{"compound": "La6CSe5", "space_group": "C2/m", "method": "r2SCAN+rVV10", "density of states at the Fermi level [per eV per atom]": 0.45}
{"compound": "Mg3IrPd2In3", "space_group": "P-62m", "method": "DFT-r2SCAN", "orbital-resolved DOS at E_F for Ir 5d (eV⁻¹ per Ir atom)": 0.67, "orbital-resolved DOS at E_F for Pd 4d (eV⁻¹ per Pd atom)": 0.12, "orbital-resolved DOS at E_F for In 5s (eV⁻¹ per In atom)": 0.075, "orbital-resolved DOS at E_F for In 5p (eV⁻¹ per In atom)": 0.41}
{"compound": "hexagonal As3 S1 Zr5", "space_group": "No. 193", "method": "DFT-r2SCAN", "formation energy from the elements [eV per atom]": -1.28}
{"compound": "tetragonal La1 Pd1 Y2", "space_group": "No. 123", "method": "DFT-r2SCAN", "orbital-resolved DOS at E_F for La 5d (eV⁻¹ per La atom)": 0.68, "orbital-resolved DOS at E_F for La 4f (eV⁻¹ per La atom)": 0.077, "orbital-resolved DOS at E_F for Y 4d (eV⁻¹ per Y atom)": 0.55, "orbital-resolved DOS at E_F for Pd 4d (eV⁻¹ per Pd atom)": 0.11}
{"compound": "rhombohedral Li3 Pr1 Se3", "space_group": "No. 148", "method": "DFT-r2SCAN", "V_zz at the Li nucleus [×10²¹ V/m²]": -0.028, "EFG asymmetry (Li)": 0.35, "absolute value of eQV_zz/h at the lithium nucleus [MHz]": 0.027, "frequency of the uppermost Li NQR line [MHz]": 0.014, "V_zz at the Se nucleus [×10²¹ V/m²]": 3.34, "EFG asymmetry (Se)": 0.29}
{"compound": "cubic Co4 Sc1 Ta1", "space_group": "No. 216", "method": "DFT-r2SCAN", "shear modulus μ [GPa]": 82.2, "Young modulus [GPa]": 215, "ν": 0.31, "mass density [g/cm3]": 9.75, "modulus of hydrostatic compression [GPa]": 185, "universal elastic anisotropy (A_U)": 0.19}
{"compound": "MgNbNiIr", "space_group": "F-43m", "method": "DFT-r2SCAN", "spectral position of the reflectivity minimum [nm]": 560, "reflectivity at the dip [%]": 49}
{"compound": "monoclinic C2 Cs2 O6 Pt1", "space_group": "No. 12", "method": "DFT-HSE06", "calculated minimum direct band gap [eV]": 3.19, "calculated band gap with SOC [eV]": 3.23, "calculated minimum vertical band gap in the presence of SOC [eV]": 3.24}
{"compound": "Ba3Cu2O6", "space_group": "I4/mmm", "method": "DFT-HSE06", "calculated minimum direct band gap [eV]": 1.17}
{"compound": "cubic Cu2 O1 Ti4", "space_group": "No. 227", "method": "DFT-r2SCAN", "CIE 1976 lightness": 77, "a* value": 0.00, "b* coordinate in CIELAB colour space": -2, "CIELAB chroma": 2}
{"compound": "Zr2MnFe", "space_group": "P4/mmm", "method": "DFT-r2SCAN", "volume-specific absorption cross-section σ_abs/V of a small sphere in H₂O (400–700 nm) [μm²/μm³]": 15, "volume-specific absorption cross-section σ_abs/V of a small sphere in H₂O (700–1350 nm) [μm²/μm³]": 7.1}
{"compound": "monoclinic Ag5 Al2", "space_group": "No. 15", "method": "DFT-r2SCAN", "density of states at the Fermi level [per eV per atom]": 0.26}
{"compound": "hexagonal C2 Ga1 Ir1 V4", "space_group": "No. 187", "method": "DFT-r2SCAN", "hyperbolic window width [eV]": 0.00, "average interband ε₂ between 800 and 2500 nm": 48}
{"compound": "Nb4Mo3Mn", "space_group": "P4/mmm", "method": "DFT-r2SCAN", "density of states at the Fermi level [per eV per atom]": 0.61}
{"compound": "monoclinic In1 Pt2 Sn1 Sr1", "space_group": "No. 11", "method": "DFT-r2SCAN", "volume-specific absorption cross-section σ_abs/V of a small sphere in H₂O (400–700 nm) [μm²/μm³]": 28, "volume-specific absorption cross-section σ_abs/V of a small sphere in H₂O (700–1350 nm) [μm²/μm³]": 4.8}
{"compound": "trigonal Ca1 O6 Si1 Te1", "space_group": "No. 163", "method": "DFT-r2SCAN", "V_zz at the Te nucleus [×10²¹ V/m²]": 3.92, "EFG asymmetry (Te)": 0.00, "V_zz at the O nucleus [×10²¹ V/m²]": 10.0, "EFG asymmetry (O)": 0.77, "absolute value of eQV_zz/h at the oxygen nucleus [MHz]": 6.21, "frequency of the uppermost O NQR line [MHz]": 1.71}
{"compound": "monoclinic Pd8 Pt2 V1", "space_group": "No. 12", "method": "DFT-r2SCAN", "DOS(E_F) (with SOC) [per eV per atom]": 1.02}
{"compound": "monoclinic In1 Sb3 Te6", "space_group": "No. 11", "method": "r2SCAN+rVV10", "NN Sb–Te separation [Å]": 2.82, "NN In–Te separation [Å]": 2.85}
{"compound": "tetragonal Cu1 In1 Sc2", "space_group": "No. 123", "method": "DFT-r2SCAN", "unscreened free-carrier plasma energy ħω_p [eV]": 4.06, "minimum principal-axis bare plasma energy ħω_p,min [eV]": 3.64, "lowest bulk plasmon energy [eV]": 12.77, "solar absorptivity of the opaque material [%]": 49, "light transmittance τ_v of a 10 nm layer [%]": 29, "hyperbolic window width [eV]": 0.00}
{"compound": "Cs2YPuS4", "space_group": "P2/m", "method": "r2SCAN+rVV10", "mean Bader effective charge Q_B of Cs [e]": 0.78, "mean Bader effective charge Q_B of Y [e]": 2.04, "mean Bader effective charge Q_B of Pu [e]": 1.83, "mean Bader effective charge Q_B of S [e]": -1.36}
{"compound": "trigonal S6 Ta1 Ti2", "space_group": "No. 162", "method": "r2SCAN+rVV10", "density of states at the Fermi level [per eV per atom]": 0.40}
{"compound": "Ta4AlGe", "space_group": "I422", "method": "DFT-r2SCAN", "volume per atom [A^3/atom]": 16.8}
{"compound": "triclinic C₁₆H₂₆NiO₂S₄", "space_group": "No. 2", "method": "r2SCAN+rVV10 shifted to the HSE06 gap", "photon energy hν at the 1 per micron onset of direct absorption [eV]": 3.44, "calculated absorption threshold measured from the band-gap energy [eV]": 0.02, "photon energy hν at the 10 per micron onset of direct absorption [eV]": 4.10, "direct-transition absorption coefficient α(589 nm) [per μm]": 0.00, "photovoltaic efficiency limit of a 0.5 μm film from direct optical transitions [%]": 1.1}
{"compound": "Pa2Pt4BeSi3", "space_group": "P-4m2", "method": "DFT-r2SCAN", "CIE 1976 lightness": 79, "a* value": -1, "b* coordinate in CIELAB colour space": 13, "CIELAB chroma": 13}
{"compound": "monoclinic Ge1 Pt1 Sb1", "space_group": "No. 14", "method": "DFT-HSE06", "calculated band gap with SOC [eV]": 0.00}
{"compound": "monoclinic Br1 In1 Te1", "space_group": "No. 14", "method": "r2SCAN+rVV10", "first-order pressure coefficient of the electronic gap [meV/GPa]": -76.5, "calculated bandgap volume deformation potential α_V [eV]": 1.22, "calculated rate of change of the minimum vertical gap with the natural logarithm of volume [eV]": 1.22, "modulus of hydrostatic compression [GPa]": 16.0}
{"compound": "monoclinic C₄H₄Ag₂O₄S", "space_group": "No. 14", "method": "r2SCAN+rVV10", "electron DOS effective mass [m_e]": 3.0, "N_c at 300 K [per cm³]": 1.3e+20, "spacing of the two lowest CBs [eV]": 0.00, "hole mass [m_e]": 3.0, "density-of-states mass m_d* for holes [m_e]": 4.4, "hole effective density of states (Nv) at 300 K [per cm³]": 2.3e+20}
{"compound": "hexagonal B3 Ni7", "space_group": "No. 186", "method": "DFT-r2SCAN", "volume per atom [A^3/atom]": 8.9}
{"compound": "rhombohedral Au8 Cu6 Ga1", "space_group": "No. 148", "method": "DFT-r2SCAN", "number of 3d electrons per copper atom in filled states": 9.8, "mean energy of the filled copper 3d states measured from the Fermi level [eV]": -2.80, "number of 5d electrons per gold atom in filled states": 9.8, "mean energy of the filled gold 5d states measured from the Fermi level [eV]": -4.41, "number of 4s electrons per gallium atom in filled states": 1.5, "mean energy of the filled gallium 4s states measured from the Fermi level [eV]": -6.61}
{"compound": "tetragonal Ca2 Pt1 Si2", "space_group": "No. 127", "method": "DFT-r2SCAN", "number of 5d electrons per platinum atom in filled states": 9.1, "mean energy of the filled platinum 5d states measured from the Fermi level [eV]": -3.88, "number of 3p electrons per silicon atom in filled states": 3.5, "mean energy of the filled silicon 3p states measured from the Fermi level [eV]": -2.96}
{"compound": "tetragonal B1 La1 Pd3", "space_group": "No. 99", "method": "DFT-r2SCAN", "volume-specific absorption cross-section σ_abs/V of a small sphere in H₂O (400–700 nm) [μm²/μm³]": 16, "volume-specific absorption cross-section σ_abs/V of a small sphere in H₂O (700–1350 nm) [μm²/μm³]": 4.5}
{"compound": "rhombohedral F6 Ga1 In1 K2", "space_group": "No. 148", "method": "DFT-r2SCAN", "V_zz at the F nucleus [×10²¹ V/m²]": 8.62, "EFG asymmetry (F)": 0.04}